Calculated properties

TASK predicts that CH₃F [P2₁/c] (at p = 2 GPa) (remark: doubtful: the cells may differ in a second way, such as a distortion that only some of them made, so their differences needn't come from the stated change) has a hole mass (harmonic mean over directions) of 2.183 m_e.